Formula, Space group, Method, Result
Rb₂Mg₃F₈, #12, r²SCAN, average volume per atom 15.7 A^3/atom
CaYNi₄Sn₂, #187, r²SCAN, number of electrons in occupied 4d states per Y atom 2.1; centre of gravity of the occupied Y 4d states with respect to the Fermi energy -2.49 eV; number of electrons in occupied 3d states per Ni atom 9.0; centre of gravity of the occupied Ni 3d states with respect to the Fermi energy -1.70 eV; number of electrons in occupied 5s states per Sn atom 1.4; centre of gravity of the occupied Sn 5s states with respect to the Fermi energy -8.26 eV
ZrTi₃S₆, #163, HSE06, maximum absolute site-projected moment within Ti spheres 0.73 Bohr magnetons; maximum absolute site-projected moment within Zr spheres 0.17 Bohr magnetons
Ag₃TeSe₃Br, #160, r²SCAN+rVV10 shifted to the HSE06 gap, n_o(589 nm) 3.47; refractive index along the c axis at 589 nm 2.95